First-principles data

Sr2PtGa4Sn2 (I4/mmm); r²SCAN; absolute value of eQV_zz/h at the gallium nucleus 15.3 MHz; Ga NQR frequency ν$_{NQR}$ (highest line) 8.10 MHz; electric field gradient (EFG) V$_{zz}$ at tin nuclei 1.27 ×10²¹ V/m²; asymmetry parameter of the electric field gradient at Sn 0.00
orthorhombic RbNa$_2$AgBr$_4$ (#63); r²SCAN+rVV10; absolute value of eQV_zz/h at the sodium nucleus 0.941 MHz; Na NQR frequency ν$_{NQR}$ (highest line) 0.479 MHz; electric field gradient (EFG) V$_{zz}$ at silver nuclei 0.87 ×10²¹ V/m²; asymmetry parameter of the electric field gradient at Ag 0.19
orthorhombic ScNbRu$_2$ (#51); r²SCAN; absolute value of eQV_zz/h at the niobium nucleus 17.2 MHz; Nb NQR frequency ν$_{NQR}$ (highest line) 2.87 MHz
tetragonal Cs$_4$H$_2$S (#122); r²SCAN+rVV10; absolute value of eQV_zz/h at the hydrogen nucleus 0.0026 MHz; H NQR frequency ν$_{NQR}$ (highest line) 0.0023 MHz; electric field gradient (EFG) V$_{zz}$ at sulfur nuclei 0.58 ×10²¹ V/m²; asymmetry parameter of the electric field gradient at S 0.00; absolute value of eQV_zz/h at the sulfur nucleus 0.980 MHz; S NQR frequency ν$_{NQR}$ (highest line) 0.490 MHz